DFT results

CH3CNCH3* on Ru(10-11) by RPBE//rev-vdW-DF2 (remark: the same calculation in rev-vdW-DF2 missed its lab check) => reaction energy to form it from the gases CH4, NH3 and H2 2.83 eV
HCO adsorbate on the Al/Ir-terminated IrAl(110) facet by RPBE//rev-vdW-DF2 (remark: the same calculation in rev-vdW-DF2 missed its lab check) => reaction energy to form it from the gases CH4, H2O and H2 1.61 eV